Computed values

otherwise hydrogen-terminated diamond(110), reaction Br* + H* → HBr(g) (recombinative desorption) at two bonded surface atoms (C-Br and C-H), surface cell area 1.07 nm²
functional: r²SCAN+rVV10
remark: the saddle covers only part of the step; the saddle may be that of another motion; the surface rearranged as it relaxed
R(Br-H) in the transition-state geometry, new bond: 1.48 angstrom
d(C–H) at the TS (bond cleaved): 2.08 angstrom
d(C–Br) at the TS (bond cleaved): 3.51 angstrom
lower bound on the imaginary frequency of the transition state: 224 1/cm